First-principles data

## MnPd₂O₄ [#141]
r²SCAN+U results
volume: 12.1 Å³/atom